First-principles data

tetragonal P42/nmc ZrO$_2$ with Sr substituting 6.25% of the cation sites and charge-compensating vacancies on 3.12% of the O sites (epitaxially strained to the (111) plane of the polar phase at 0% biaxial strain, in its own lowest-energy orientation, single Zr$_{30}$Sr$_2$O$_{62}$ SQS) was studied in HSE06 on r2SCAN+rVV10 geometries (remark: not checked against measurements), where its computed band gap (counting any defect levels) equals 5.65 eV. Within HSE06 on r2SCAN+rVV10 geometries, wurtzite-structure Al$_{0.75}$Sc$_{0.25}$N with 6.25% anion-site occupancy by oxygen and 2.08% charge-compensating metal-site vacancies (zero pressure, single Al$_{35}$Sc$_{12}$N$_{45}$O$_3$ SQS realization, lowest switching path found with all atoms free to move independently, 48 f.u.) is found to have a computed band gap (at the transition state) of 4.39 eV. Within r2SCAN+rVV10, the 180° (11$\bar{2}$0) wall in R3c-structured LiNbO$_3$ (ferroelectric Y wall, ε$_{11}$ = ε$_{22}$ = +3% (3 ∥ polar axis)) (remark: not checked against measurements) is found to have a computed band gap (of a single domain, on the supercell's k-mesh) of 3.95 eV, a computed band gap (with the walls, on the supercell's k-mesh) of 3.49 eV, a VBM energy measured from the VBM of a single domain of 0.05 eV and a change in conduction band minimum from the single-domain value of -0.41 eV. La- and Nb-codoped o-HfO$_2$ (Pca2₁), La at 3.12% and Nb at 3.12% of the cation sublattice (σ = 0, Hf$_{30}$LaNbO$_{64}$ SQS (one configuration), homogeneous P reversal through P4_2/nmc) was studied in HSE06 on r2SCAN+rVV10 geometries, where its computed band gap (at the transition state) equals 4.93 eV. Within r2SCAN+rVV10, the 180° (10$\bar{1}$0) wall in R3c-structured LiTaO$_3$ (X-wall, -3% biaxial strain in the basal plane) (remark: not checked against measurements) is found to have a computed band gap (of a single domain, on the supercell's k-mesh) of 4.45 eV, a computed band gap (with the walls, on the supercell's k-mesh) of 4.01 eV, a VBM energy measured from the VBM of a single domain of 0.06 eV and a change in conduction band minimum from the single-domain value of -0.38 eV. antipolar orthorhombic ZrO$_2$ (Pbca) with 3.12% of the cations replaced by La and 1.56% of the anions by F (fully relaxed, single Zr$_{31}$LaO$_{63}$F SQS) was studied in LDA (remark: not checked against measurements), where its computed band gap (counting any defect levels) equals 3.74 eV. w-AlN:Er with Er at 25% of cation sites (fully relaxed, single Al$_{36}$Er$_{12}$N$_{48}$ SQS) was studied in HSE06 on r2SCAN+rVV10 geometries (remark: this method missed its lab check; 4f levels left out), where its computed band gap (counting any defect levels) equals 4.27 eV. wurtzite AlN with In on 16.7% of the cation sites (stress-free, one quasi-random Al40In8N48 cell) was studied in HSE06 on r2SCAN+rVV10 geometries (remark: this method missed its lab check), where its computed band gap (counting any defect levels) equals 4.20 eV. monoclinic P21/c ZrO$_2$ co-doped with Mg (3.12%) and W (3.12%) on the cation sublattice (fully relaxed, single Zr$_{30}$MgWO$_{64}$ SQS) was studied in HSE06 (remark: not checked against measurements), where its computed band gap (counting any defect levels) equals 3.90 eV. the (31$\bar{4}$0) 180° domain wall in wurtzite GaN (IDB* inversion domain boundary, kinks every 3½ unit cells, wall step by motion of these kinks, biaxial strain of -2% normal to the c axis) was studied in r2SCAN+rVV10 (remark: not checked against measurements; small changes of the gap are unreliable), where its computed band gap (of a single domain, on the supercell's k-mesh) equals 2.44 eV, its computed band gap (with the walls, on the supercell's k-mesh) equals 2.51 eV, its VBM energy measured from the VBM of a single domain equals -0.02 eV and its change in conduction band minimum from the single-domain value equals 0.06 eV. w-Al$_{0.75}$Sc$_{0.25}$N:La with La at 8.33% of cation sites ((0001) thin film under -1% biaxial strain, one quasirandom Al$_{32}$Sc$_{12}$La$_4$N$_{48}$ supercell) was studied in r²SCAN (remark: the same calculation in HSE06 missed its lab check), where its computed band gap (counting any defect levels) equals 3.01 eV. Within HSE06 on r2SCAN+rVV10 geometries, wurtzite GaN with Dy on 25% of the cation sites (stress-free, one quasi-random Ga36Dy12N48 cell, lowest unconstrained path found for polarization reversal in 48 formula units) (remark: 4f levels left out) is found to have a computed band gap (at the transition state) of 2.63 eV.